DFT results

At the HSE06 level, fluorine at the oxygen position complexed with phosphorus at the silicon position in alpha-quartz SiO2 in P3_221 (charge -1, spin 1/2, about C1 symmetry, nucleus: O with 2 Si at 1.60 to 1.67 Å, 3.69 Å from the atom with the most spin) (remark: this charge is never the stable one) shows a net p spin on the atom (in its PAW sphere) of 0.021 electrons. At the HSE06 level, Fe on Hf's site in monoclinic HfO2 in P21/c (charge 0, spin 2, about C1 symmetry, nucleus: O with 1 Fe at 2.06 Å and 3 Hf at 2.17 to 2.42 Å, 2.06 Å from the atom with the most spin) (remark: the ground state is unsure) shows a net p spin on the atom (in its PAW sphere) of -0.005 electrons.